First-principles data

[HSE06] TbC3O6H3 (space group R3m), neutral O vacancy (3-fold site), 26-atom cell, from the pure elements (remark: doubtful: it includes the strain energy of another functional's geometry): formation enthalpy = 5.34 eV
[r2SCAN+D3(BJ)] CaPt3Cu2 (space group P6/mmm), neutral Ca-on-Cu antisite, 36-atom cell: density of states within about 0.4 eV of the Fermi energy = 0.459 states/eV per atom
[r2SCAN] Ni3Cu (space group Imm2), (100) surface, 7.4 Å film: E_vac − E_F = 4.29 eV
[vdW-DF3-opt2] 1T-zirconium ditelluride (space group P-3m1), Sb replacing Zr, 1 out of 9: ΔE_sub = 2.98 eV
[WC] SnGe2SiSe4S4 (space group P2) (remark: doubtful: it includes the strain energy of another functional's geometry): enthalpy of formation = -0.33 eV/atom
[PET-OMAD-S+D3(BJ) (machine-learned potential)] stibnite antimony(III) sulfide, Ca replacing Sb (3-fold site), 1 out of 16: ΔE_sub = -3.61 eV
[PBEsol] YScPd4Sn2 (space group R-3m), (11-20) surface, 4.6 Å film: surface energy per unit area = 1.17 J/m²
[optPBE-vdW] Zr3Te2Se (space group R32): polycrystalline shear wave velocity = 2.844 km/s, Debye temperature from elastic constants = 329.0 K
[r2SCAN] tetragonal iron disilicide, Sb replacing Si, 1 out of 36: ΔE_sub = 2.47 eV
[MS-B86bl] FePt2 (space group I4/mmm), (001) surface, 5.7 Å film: net spin moment = 1.37 Bohr magnetons per atom
[r2SCAN] intermetallic TaNi6Ga (space group P4/mmm), neutral Ta vacancy defect, 32 atoms/cell: density of states within about 0.4 eV of the Fermi energy = 0.650 states/eV per atom, near-E_F spin polarization = -34.99 %, total spin moment m_s of the cell = 3.249 Bohr magnetons, maximum site-projected spin moment = 0.230 Bohr magnetons
[DSH] cesium gold copper selenide Cs2AuCuSe2 (space group C2/m), neutral O interstitial, 36 atoms/cell: calculated maximum gap around the Fermi energy = 3.593 eV, calculated occupied-unoccupied gap = 3.593 eV
[rVV10] Bi2PoSe2 (space group R3m) (remark: without LO-TO splitting): highest Γ-point phonon frequency = 147 cm⁻¹
[PBEsol] copper germanium sulfide (Cu2GeS3) (space group Imm2), (100) facet, 5.6-Å-thick slab: surface energy per unit area = 0.48 J/m²
[PBEsol] americium(III) chloride (AmCl3) (space group P63/m), (0001) facet, 4.1-Å-thick slab: surface energy per unit area = 0.09 J/m²
[LDA] sphalerite zinc telluride, (110) facet, 12.8-Å-thick slab: calculated lowest direct band-gap energy E_dir = 1.794 eV [lab value: bulk ZnTe (F-43m): band gap 2.3 eV (bulk)]
[r2SCAN+SOC] Hf3PdNiAuAl3 (space group P3), neutral Au-on-Al antisite, 27 atoms/cell: density of states within about 0.4 eV of the Fermi energy = 0.517 states/eV per atom
[LAK] Sc4Sb2PS (space group Cmmm) (remark: doubtful: it includes the strain energy of another functional's geometry): mixing energy relative to Sc4Sb3S and Sc4P3S in the Cmmm structure = 95.73 meV per atom
[HSE06] Au2Sn3 (space group P63/mmc), (0001) surface, 6.6 Å film (remark: doubtful: it includes the strain energy of another functional's geometry): surface energy per unit area = 0.57 J/m²
[HISS] LiGaSi (space group F-43m), (110) surface, 10.3 Å film: E_vac − E_F = 4.24 eV
[PBEsol] tungsten manganese silicide WMn2Si (space group Fm-3m), (110) facet, 4.1-Å-thick slab: avg. NN distance r_NN = 2.397 Å, extent of the slab's atomic coordinates along the surface normal = 2.156 Å, minimum interatomic distance = 2.380 Å
[PBEsol+U] tetragonal scheelite BiVO4 (space group I41/a), Y substituting for V, 25% Y: calculated maximum gap around the Fermi energy = 1.274 eV, calculated occupied-unoccupied gap = 1.274 eV
[r2SCAN+D3(BJ)] In2Ga4PSb5 (space group P3m1), Sn replacing Sb (site 2 of 5), Sn doping level: 5% (remark: doubtful): total spin moment m_s of the cell = 0.406 Bohr magnetons, maximum site-projected spin moment = 0.024 Bohr magnetons
[PBEsol] BaGdO3 (space group R-3c): V/N = 16.2 Å^3/atom